DFT results

- thermal ALD of CoSi2 on Si-terminated CoSi2(111) from CoCl2, then SiHCl3, then H2, doses: 10 Pa for 2 s then 100 Pa for 10 s then 100 Pa for 10 s, with 5 s purges: a mean-field microkinetic model on r²SCAN+rVV10//rev-vdW-DF2 (worse than guessing on published processes) (remark: this model missed its lab check; growth from the precursor alone may be false; some by-products' volatility is assumed; saturation is unsure, as dense layers rebuild the surface; no growth of CoSi2, with solid CoCl2 favoured; that may be false, as this functional puts deposition too far uphill; not yet steady) net Co GPC at 100 °C 0.015 atoms/nm², net Si GPC at 100 °C 0.00 atoms/nm²
- thermal ALD of CoSi on Co/Si-terminated CoSi(100) from Co(tmeda)Cl2, then SiH4, doses: 10 Pa for 2 s then 100 Pa for 10 s, with 5 s purges, tmeda: tetramethylethylenediamine: a mean-field microkinetic model on rev-vdW-DF2 (worse than guessing on published processes) (remark: this model missed its lab check; growth from the precursor alone may be false; the precursor already loosens a ligand as it lands; the model has no sink for the precursor's carbon, so any that stays limits growth; some by-products' volatility is assumed; no growth of CoSi; that may be false, as this functional puts deposition too far uphill) net Co GPC at 100 °C 0.011 atoms/nm², net Si GPC at 100 °C 0.022 atoms/nm²